Calculated properties

* Si(110) surface with all other sites capped by H, those unreacted Si-H bonds that were held in place (9 per cell) around the step SiH3* → SiH* + H2(g) (at two bonded surface atoms (Si-SiH3 and Si-H)), A_cell = 1.3 nm²: finite-field PBEsol (remark: not checked against measurements; the product may have lower forms; each bond is taken as a local mode) ΣI_IR of their stretches (after the step, E ∥ surface normal) 47 km/mol